Computed values

RPBE//r2SCAN+rVV10 gives the reaction MoCl5 → MoCl3* + Cl* + Cl* (in which further bonds part too) on bare C54-TiSi2(001) (1.57 nm² cell) (remark: not checked against measurements; other bonds change too; the slab has a lower form) an adsorbed-product state energy with respect to the isolated reactants of -5.79 eV.
DD-PBE0 gives interstitial molecular O<sub>2</sub> in amorphous indium gallium oxide (In:Ga = 1:1) (at a site beside a void where it rests at charge 0 as a triplet O2 molecule, with O bonded to no metal, and O bonded to no metal) (remark: a learned potential made the glass; not checked against measurements, and a related check on crystals missed; one site in one model) an effective two-electron correlation energy (U_eff) of 0.61 eV.
r2SCAN+rVV10 gives the reaction MoOF4 → MoF4* + O* at a full inhibitor layer of butanethiol (bound by BuSH → C4H9S* + ½ H2; 5.9 per nm²), less one molecule per cell, on bare Mo(110) slab (1.54 nm² cell) (remark: not checked against measurements; the inhibitors move aside, over an unknown barrier; the top may be a constrained point on the way into the layer) an energy of the transition state with respect to the separated reactants of -1.38 eV and an increase in TS energy caused by the inhibitor, relative to the uninhibited surface, each at its best site of 2.71 eV.
ωB97M-V//ωB97X-D3(BJ) predicts that the gas-phase dissociative ionization e⁻ + Si(O)HMe → SiHMe⁺ + O + 2 e⁻ (remark: not checked against measurements) has a thermodynamic threshold energy at 0 K of 14.70 eV.
LAK predicts that NbNiAs (Pnma, no. 62) (r2SCAN structure, axes b < a < c) has a ballistic conductance per unit area across the (111) plane of 0.153 ×10¹⁵ S/m².
hybrid DFT (HSE06) predicts that a Na interstitial defect (Na<sub>i</sub>) in zinc orthostannate (P4<sub>1</sub>22, no. 91) (remark: a lower state may be missing; this method missed its lab check) has a most positive stable charge state of 1 e and a lowest stable charge state q of 0.00 e.
CCSD(T)//ωB97X-D3(BJ) gives the gas-phase dissociative electron attachment e⁻ + [AlMe2Cl]2 → AlMe2Cl⁻ + AlMe2Cl (remark: not checked against measurements) a thermodynamic threshold energy at 0 K of 0.95 eV.
rev-vdW-DF2 predicts that layer of O adatoms on the (100) surface of HfN with mixed Hf-N termination (1.03 nm² cell) (remark: the program warned about an electronic state) has a Φ at 1.0 adsorbates per nm² of 3.20 eV and a q<sub>Bader</sub> per adsorbate (average, 1.0 nm⁻²) of -1.20 e.
RPBE + defect scattering theory gives Al-site Ni (NiAl) in CuAl (C2/m, no. 12) (the 2d Al site, cell with β = 125°) (remark: not checked against measurements) a Tr(Δρ<sub>0</sub>)/(3c) (c → 0) of 6.22 μΩ cm per at.%.
r2SCAN + T-matrix and Boltzmann transport gives C-site Li (LiC) in 3C-silicon carbide (charge +3, Li relaxed off the site, like an interstitial beside a vacancy, no free-carrier scattering, 1e20 defects/cm³) (remark: this method missed its lab check on dopants that give free carriers; the defect's scattering is probably a little low; may not be converged in the phonon mesh) a relative lowering of the 300 K lattice thermal conductivity of 57 % and an extra thermal resistivity at T = 300 K of 2.6 m K/kW.
DFT (r2SCAN) gives an ordered alloy with Y substituting for 1 of 4 Al atoms in aluminum nitride (P6<sub>3</sub>mc, no. 186) (wurtzite structure, neutral Al3YN4 cell of symmetry P3m1, Y fills whole (0001) planes, in tension along [0001], other stresses relaxed) a true stress in tension at 1% strain of 2.75 GPa, a true stress in tension at 2.5% strain of 7.06 GPa, a true stress in tension at 5% strain of 14.3 GPa, a true stress in tension at 7.5% strain of 21.2 GPa, a true stress in tension at 10% strain of 26.8 GPa and a true stress in tension at 12.5% strain of 30.7 GPa.
rev-vdW-DF2 predicts that Br in place of one Si atom in the top plane of the Si-terminated IrSi(011) surface (axes b < a < c, Br relaxes off the site) (remark: this method missed its lab check on pure metals; reference state: a whole plane shifted sideways, so it may depend on the slab's size) has an energy of segregation from the corresponding site 4.5 Å deep to this site (negative if favorable) of -2.88 eV.
HISS predicts that a H–N defect pair (H<sub>i</sub>–N<sub>i</sub>) in monoclinic hafnia (P2<sub>1</sub>/c, no. 14) (net spin 1 μB at charge +1 and 0 μB at charge 0, in a metastable form at charge +1) (remark: one charge is never the lowest (negative U); the host also self-traps holes; such values missed their lab check) has a vertical emission energy for radiative capture of a hole by the defect in charge state 0 of 0.26 eV and a vertical hole photoionization energy of the defect in charge state +1 of 3.87 eV.
r2SCAN+rVV10 predicts that a 3-layer stack of WS2 in AbA BcB CaC stacking (sites lettered from the bottom, anions in capitals) (remark: not checked against measurements) has a site-averaged electrostatic potential difference φ_2 − φ_1 (layers indexed bottom to top) of -46.8 mV, an electron transfer into layer 2 from the underlying layer 1 of 1.61 ×10¹² cm⁻², a site-averaged electrostatic potential difference φ_3 − φ_2 (layers indexed bottom to top) of -60.5 mV and an electron transfer into layer 3 from the underlying layer 2 of 1.71 ×10¹² cm⁻².
transition-state theory on optB88-vdW//r2SCAN+rVV10 gives the reaction Si(nPr)(OMe)3 → C6H15O3Si* + H* (by C-H scission; Si(nPr)(OMe)3 = trimethoxy(propyl)silane) on bare W(110) slab (1.13 nm² cell, gas at 10 Pa) (remark: r2SCAN+rVV10 missed its lab check on sticking probabilities; with estimated vibrations) a log10 of the reaction probability at 250 °C of 0.0.
ωB97M-V/C-PCM//B3LYP-D4 predicts that the attack of aqueous F⁻, accompanied by NH<sub>4</sub>⁺, on SiO<sub>2</sub> (modeled by the Si(OSiH<sub>3</sub>)<sub>2</sub>F-OSiH<sub>3</sub> cluster) with rupture of the Si–O bond (3 further explicit waters, etchant at 1 mol/L, its parts already together, an alternative to the lowest path found, associative path) (remark: this method missed its lab check) has an activation free energy at 25 °C (largest rise from the reactants or any earlier minimum) of 76.1 kJ mol⁻¹.
r2SCAN+rVV10 gives iPrOH adsorbed on β-Si3N4(0001) with 6.0 NH2 and 6.0 NH per nm² (coverage 0.67 per nm², intact) (remark: not checked against measurements) an adsorption energy, negative when adsorption is favourable of -0.59 eV.
rev-vdW-DF2//r2SCAN+rVV10 gives Ir(111) slab, initially bare, with F surface coverage of 1.3 atoms per square nanometre (0.76 nm² cell) (remark: r2SCAN+rVV10 missed its lab check on level shifts) a work function (WF) of 6.19 eV and a shift in work function (ΔΦ) caused by the surface modification of 0.42 eV.
a collision-limit estimate on r2SCAN-D4//PBE0-D3(BJ) predicts that the gas-phase reaction ZnCl(NHMe) → ZnCl + NHMe (remark: not checked against measurements) has an upper bound on log10(k∞/s⁻¹) at 200 °C of -13.5, an upper bound on log10(k∞/s⁻¹) at 300 °C of -8.0 and an upper bound on log10(k∞/s⁻¹) at 400 °C of -4.2.
DFT-PBEsol gives CaZrO<sub>3</sub> perovskite ((110) film at -2% biaxial strain, space group Pnma) (remark: not checked against measurements) an ω<sub>min</sub> of the optical phonons at Γ (20-atom cell, nonanalytic term excluded) of 98 cm⁻¹ and a highest Γ-point optical phonon frequency (20-atom cell, without LO-TO splitting) of 770 cm⁻¹.
DFT (r2SCAN) gives a freestanding 1.9-nm-thick (10-10)-oriented thin film of osmium (P6<sub>3</sub>/mmc, no. 194) (16 atomic layers, both faces Os-terminated and cut 0.79 Å above the next layer) (remark: magnetic here, unlike the bulk, perhaps spuriously; functionals differ widely on its moments) a N(E<sub>F</sub>) of 0.746 states/(eV atom).
harmonic transition-state theory on rev-vdW-DF2 gives the dissociation of adsorbed CH<sub>3</sub>CC into adsorbed CH<sub>3</sub> and C2 on the Al-terminated RuAl(100) surface (remark: this method missed its lab check on barriers) a log10 of the rate constant of the forward reaction in s⁻¹ at 200 °C of 1.7, a log10 of the rate constant of the forward reaction in s⁻¹ at 300 °C of 3.6, a log10 of the rate constant of the forward reaction in s⁻¹ at 400 °C of 5.0 and a log₁₀(k_−1/s⁻¹), reverse step, per site with θ = 1 for each reacting adsorbate, T = 300 °C of 4.3.
DFT (LDA) predicts that wurtzite-structure GaN containing 16.7 at.% zinc and 16.7 at.% zirconium relative to total cations ((0001) film at -2% biaxial strain, one quasi-random Ga32Zn8Zr8N48 cell) (remark: not checked against measurements) has an open-circuit longitudinal sound velocity along the c axis of 7.20 km/s.
HSE06 on r2SCAN geometries gives the (111) CTB in gallium arsenide (F-43m, no. 216) (a rotation twin, under 2% tensile biaxial strain in the plane) (remark: not checked against measurements) a fault energy per unit area of 27.8 mJ/m².